- tetragonal TaTiC₂ (P4/mmm, #123), uniaxial strain ∥ [100]: +1.6%: DFT-PBE density of states within about 0.2 eV of the Fermi level 0.303 states/eV per atom, mean Fermi velocity 6.902 10⁵ m/s, energy relative to the unstrained cell 4.074 meV/atom, uniaxial stress, positive in tension 7.657 GPa